Computed values

Calculations on charge-compensated Al-doped tetragonal Hf₀.₅Zr₀.₅O₂ (P42/nmc) with Al on 6.25% of cation sites and vacancies on 1.56% of O sites (Hf₁₅Zr₁₅Al₂O₆₃ SQS supercell, one configuration, matched to the polar phase's (001) plane at +1% biaxial strain, own lowest-energy orientation) with PBEsol (remark: the same calculation in r2SCAN+rVV10 missed its lab check; the tetragonal cell is distorted, and is tetragonal only on average) yield an average low-frequency dielectric constant at constant strain of 26.6, an out-of-plane static dielectric constant (constant strain, c axis in plane) of 32.0, a minimum principal value of the static relative permittivity tensor at fixed strain of 18.7, an intermediate principal value of the clamped static dielectric tensor of 27.5 and a largest principal static relative permittivity ε^S of 33.6.

With r²SCAN, we obtain for C at the O position paired with S at the O position in monoclinic HfO₂ (charge +4, at a 3-fold site of O, C1 symmetry, local vibrational mode: the 3rd highest of 3) (remark: may lie within the host's longitudinal optical band) a fraction of the mode's kinetic energy on one O atom 1.30 Å from the defect C atom of 0.42, a fraction of the mode's kinetic energy on one O atom 1.34 Å from the defect C atom of 0.41 and a fraction of the mode's kinetic energy localized on the defect's C atom of 0.11.